Sr₀.₅Pb₀.₅TiO₃/Sr₀.₅Pb₀.₅Zr₀.₅Ti₀.₅O₃ heterojunction, coherently strained to (001)-oriented Sr₀.₅Pb₀.₅Zr₀.₂₅Ti₀.₇₅O₃; a dielectric-dependent hybrid + spin-orbit coupling (remark: this method failed a lab check: barrier for electrons); CBO (Sr₀.₅Pb₀.₅Zr₀.₅Ti₀.₅O₃ relative to Sr₀.₅Pb₀.₅TiO₃): 0.649 eV
Ge0.875Sn0.125/Ge on Ge0.875Sn0.125(001); HSE06 + spin-orbit coupling; CBO (Ge relative to Ge₀.₈₇₅Sn₀.₁₂₅): 0.115 eV; VBO (Ge₀.₈₇₅Sn₀.₁₂₅ relative to Ge): 0.0185 eV; calculated energy gap of Ge₀.₈₇₅Sn₀.₁₂₅: 0.268 eV; calculated energy gap of Ge: 0.401 eV
Zn0.3125Cd0.6875Te/Zn0.8125Cd0.1875Te on Zn0.375Cd0.625Te(001); HSE06 + spin-orbit coupling; CBO (Zn₀.₈₁₂₅Cd₀.₁₈₇₅Te relative to Zn₀.₃₁₂₅Cd₀.₆₈₇₅Te): 0.253 eV; VBO (Zn₀.₃₁₂₅Cd₀.₆₈₇₅Te relative to Zn₀.₈₁₂₅Cd₀.₁₈₇₅Te): -0.0887 eV; calculated energy gap of Zn₀.₃₁₂₅Cd₀.₆₈₇₅Te: 1.40 eV; calculated energy gap of Zn₀.₈₁₂₅Cd₀.₁₈₇₅Te: 1.57 eV
InSb/In₀.₈₇₅Al₀.₁₂₅Sb heterojunction, coherently strained to (001)-oriented In₀.₈₇₅Al₀.₁₂₅Sb; HSE06 + spin-orbit coupling; CBO (In₀.₈₇₅Al₀.₁₂₅Sb relative to InSb): 0.133 eV; VBO (InSb relative to In₀.₈₇₅Al₀.₁₂₅Sb): 0.0723 eV; calculated energy gap of InSb: 0.0995 eV; calculated energy gap of In₀.₈₇₅Al₀.₁₂₅Sb: 0.305 eV
Al₀.₅Ga₀.₅N/GaN heterojunction, coherently strained to (101̄0)-oriented GaN; HSE06 + spin-orbit coupling; CBO (GaN relative to Al₀.₅Ga₀.₅N): -0.504 eV; calculated energy gap of Al₀.₅Ga₀.₅N: 3.98 eV; calculated energy gap of GaN: 3.22 eV
In₀.₄₃₇₅Al₀.₅₆₂₅As₀.₇₅Sb₀.₂₅/In₀.₃₇₅Al₀.₆₂₅As₀.₇₅Sb₀.₂₅ heterojunction, coherently strained to (001)-oriented GaSb; HSE06 + spin-orbit coupling; CBO (In₀.₃₇₅Al₀.₆₂₅As₀.₇₅Sb₀.₂₅ relative to In₀.₄₃₇₅Al₀.₅₆₂₅As₀.₇₅Sb₀.₂₅): 0.0643 eV; VBO (In₀.₄₃₇₅Al₀.₅₆₂₅As₀.₇₅Sb₀.₂₅ relative to In₀.₃₇₅Al₀.₆₂₅As₀.₇₅Sb₀.₂₅): -0.0242 eV; calculated energy gap of In₀.₄₃₇₅Al₀.₅₆₂₅As₀.₇₅Sb₀.₂₅: 0.973 eV; calculated energy gap of In₀.₃₇₅Al₀.₆₂₅As₀.₇₅Sb₀.₂₅: 1.01 eV
GaAs₀.₇₅P₀.₂₅/GaAs₀.₉₃₇₅P₀.₀₆₂₅ heterojunction, coherently strained to (001)-oriented GaAs; HSE06 + spin-orbit coupling; CBO (GaAs₀.₉₃₇₅P₀.₀₆₂₅ relative to GaAs₀.₇₅P₀.₂₅): -0.0954 eV; VBO (GaAs₀.₇₅P₀.₂₅ relative to GaAs₀.₉₃₇₅P₀.₀₆₂₅): -0.0565 eV; calculated energy gap of GaAs₀.₇₅P₀.₂₅: 1.51 eV; calculated energy gap of GaAs₀.₉₃₇₅P₀.₀₆₂₅: 1.35 eV
In₀.₇₅Al₀.₂₅As/InP heterojunction, coherently strained to (001)-oriented InP; HSE06 + spin-orbit coupling; CBO (InP relative to In₀.₇₅Al₀.₂₅As): 0.122 eV; VBO (In₀.₇₅Al₀.₂₅As relative to InP): 0.400 eV; calculated energy gap of In₀.₇₅Al₀.₂₅As: 0.863 eV; calculated energy gap of InP: 1.38 eV
Al₀.₇₅Ga₀.₂₅N/Al₀.₅₆₂₅Ga₀.₄₃₇₅N heterojunction, coherently strained to (0001)-oriented GaN; HSE06 + spin-orbit coupling; CBO (Al₀.₅₆₂₅Ga₀.₄₃₇₅N relative to Al₀.₇₅Ga₀.₂₅N): -0.262 eV; calculated energy gap of Al₀.₇₅Ga₀.₂₅N: 4.54 eV; calculated energy gap of Al₀.₅₆₂₅Ga₀.₄₃₇₅N: 4.22 eV
Ge/Si₀.₅₉₃₇₅Ge₀.₂₈₁₂₅Sn₀.₁₂₅ heterojunction, coherently strained to (110)-oriented Si₀.₀₃₁₂₅Ge₀.₉₆₈₇₅; HSE06 + spin-orbit coupling; CBO (Si₀.₅₉₃₇₅Ge₀.₂₈₁₂₅Sn₀.₁₂₅ relative to Ge): -0.187 eV; VBO (Ge relative to Si₀.₅₉₃₇₅Ge₀.₂₈₁₂₅Sn₀.₁₂₅): 0.302 eV; calculated energy gap of Ge: 0.710 eV; calculated energy gap of Si₀.₅₉₃₇₅Ge₀.₂₈₁₂₅Sn₀.₁₂₅: 0.825 eV
Zn₀.₁₈₇₅Cd₀.₈₁₂₅Se/Zn₀.₄₃₇₅Cd₀.₀₆₂₅Mg₀.₅S₀.₅Se₀.₅ heterojunction, coherently strained to (001)-oriented InP; HSE06 + spin-orbit coupling; CBO (Zn₀.₄₃₇₅Cd₀.₀₆₂₅Mg₀.₅S₀.₅Se₀.₅ relative to Zn₀.₁₈₇₅Cd₀.₈₁₂₅Se): 0.910 eV; VBO (Zn₀.₁₈₇₅Cd₀.₈₁₂₅Se relative to Zn₀.₄₃₇₅Cd₀.₀₆₂₅Mg₀.₅S₀.₅Se₀.₅): 0.583 eV; calculated energy gap of Zn₀.₁₈₇₅Cd₀.₈₁₂₅Se: 1.46 eV; calculated energy gap of Zn₀.₄₃₇₅Cd₀.₀₆₂₅Mg₀.₅S₀.₅Se₀.₅: 2.95 eV
In₀.₅Al₀.₁₂₅Ga₀.₃₇₅As/In₀.₈₇₅Ga₀.₁₂₅P heterojunction, coherently strained to (001)-oriented InP; HSE06 + spin-orbit coupling; CBO (In₀.₈₇₅Ga₀.₁₂₅P relative to In₀.₅Al₀.₁₂₅Ga₀.₃₇₅As): 0.191 eV; VBO (In₀.₅Al₀.₁₂₅Ga₀.₃₇₅As relative to In₀.₈₇₅Ga₀.₁₂₅P): 0.330 eV; calculated energy gap of In₀.₅Al₀.₁₂₅Ga₀.₃₇₅As: 0.825 eV; calculated energy gap of In₀.₈₇₅Ga₀.₁₂₅P: 1.35 eV